{"compound": "RhCu2Al", "space_group": "P4/mmm", "method": "r2SCAN+SOC", "energy of formation [eV per atom]": -0.46}
{"compound": "Zn₃Hg₂CdTe₆", "space_group": "Pmm2", "method": "PBEsol", "energy of formation [eV per atom]": -0.30}
{"compound": "Ca₄AsPO", "space_group": "I4mm", "method": "HSE06", "remark": "doubtful: it includes the strain energy of another functional's geometry", "energy of formation [eV per atom]": -1.80}
{"compound": "Al₃CuZr₃Si₂", "space_group": "P6̄2m", "method": "r2SCAN+SOC", "remark": "doubtful: it includes the strain energy of another functional's geometry", "energy of formation [eV per atom]": -0.68}
{"compound": "MoWTaTi", "space_group": "Cmm2", "method": "r2SCAN", "energy of formation [eV per atom]": -0.04}
{"compound": "PbCdSnSe3", "space_group": "P3m1", "method": "r2SCAN", "energy of formation [eV per atom]": -0.57}
{"compound": "La2GeTiO6", "space_group": "R-3", "method": "PBEsol", "energy of formation [eV per atom]": -2.91}
{"compound": "HfTaAsP", "space_group": "P-6m2", "method": "rVV10", "remark": "doubtful: it includes the strain energy of another functional's geometry", "energy of formation [eV per atom]": -0.73}
{"compound": "Sn₂Sr₄TeSe₅", "space_group": "C2/m", "method": "r2SCAN", "energy of formation [eV per atom]": -1.62}
{"compound": "AlZn₂Mo", "space_group": "P4/mmm", "method": "OFR2", "energy of formation [eV per atom]": -0.10}
{"compound": "Mg2Zn2STe3", "space_group": "Pmm2", "method": "LDA", "remark": "doubtful: it includes the strain energy of another functional's geometry", "energy of formation [eV per atom]": -0.70}
{"compound": "AuFr₂Cl₅", "space_group": "P4/mmm", "method": "PBEsol", "energy of formation [eV per atom]": -1.20}
{"compound": "SiGe7", "space_group": "I-42m", "method": "r2SCAN+SOC", "remark": "doubtful: it includes the strain energy of another functional's geometry", "energy of formation [eV per atom]": 0.00}
{"compound": "GeSi₃C₃Sn", "space_group": "Amm2", "method": "r2SCAN", "energy of formation [eV per atom]": 0.22}
{"compound": "AlGaZn₂La", "space_group": "Imm2", "method": "rMS-RPBEl", "remark": "doubtful: it includes the strain energy of another functional's geometry", "energy of formation [eV per atom]": -0.51}
{"compound": "Mo₂O₃", "space_group": "R3̄c", "method": "LDA", "remark": "doubtful: it includes the strain energy of another functional's geometry", "energy of formation [eV per atom]": -2.17}
{"compound": "Mg2CuInS4", "space_group": "I-42m", "method": "PBEsol", "energy of formation [eV per atom]": -0.96}
{"compound": "Hf4PtPd", "space_group": "P4/mmm", "method": "RPA@r2SCAN", "energy of formation [eV per atom]": -0.63}
{"compound": "GaAu₂BaGe", "space_group": "I4̄m2", "method": "PBEsol", "energy of formation [eV per atom]": -0.55}
{"compound": "Sn₂GeSi₅", "space_group": "Pmm2", "method": "PET-OMat-S (machine-learned potential)", "energy of formation [eV per atom]": 0.10}
{"compound": "Ag2ZnGeSeTe3", "space_group": "Cm", "method": "OFR2", "remark": "doubtful: it includes the strain energy of another functional's geometry", "energy of formation [eV per atom]": -0.18}
{"compound": "Mg2InSc3Cu6", "space_group": "Immm", "method": "optB88-vdW", "remark": "doubtful: it includes the strain energy of another functional's geometry", "energy of formation [eV per atom]": -0.28}
{"compound": "AuZr", "space_group": "Pmma", "method": "r2SCAN", "energy of formation [eV per atom]": -0.54}
{"compound": "AlRh₄Ti₅", "space_group": "P4/mmm", "method": "r2SCAN+SOC", "energy of formation [eV per atom]": -0.70}
{"compound": "GaCoFeV", "space_group": "F4̄3m", "method": "r2SCAN", "remark": "doubtful", "energy of formation [eV per atom]": -0.19}
{"compound": "NbZr₅C₂N₄", "space_group": "Amm2", "method": "PBEsol", "energy of formation [eV per atom]": -1.07}
{"compound": "Ga₃La₂Sc", "space_group": "P4/mmm", "method": "HSE06", "energy of formation [eV per atom]": -0.63}
{"compound": "Sn₃HfO₈", "space_group": "P2", "method": "r2SCAN+D3(BJ)-ATM", "remark": "doubtful: it includes the strain energy of another functional's geometry", "energy of formation [eV per atom]": -2.37}
{"compound": "Al₃GaP₃As", "space_group": "P3m1", "method": "SevenNet-l3i5 (machine-learned potential)", "energy of formation [eV per atom]": -0.55}
{"compound": "Sc₂SbSe", "space_group": "P4/mmm", "method": "LDA", "energy of formation [eV per atom]": -1.36}
{"compound": "K2Cd2SnTe4", "space_group": "C2/m", "method": "LDA", "remark": "doubtful: it includes the strain energy of another functional's geometry", "energy of formation [eV per atom]": -0.57}
{"compound": "Al₂RhRu₂Nb", "space_group": "P4mm", "method": "revTPSS", "energy of formation [eV per atom]": -0.63}